DFT results

Formula  Symmetry  Case  Functional  Remark  Q_Bader(Pd), q = -1 [e]
cubic Al₃InAs₄  P-43m  point defect Pd_Al, atomically ordered alloy  r2SCAN  this charge state isn't settled  -0.07
tetragonal AlGaSb₂  P-4m2  point defect Pd_Ga, atomically ordered alloy  r²SCAN+rVV10  this charge state isn't settled  -0.47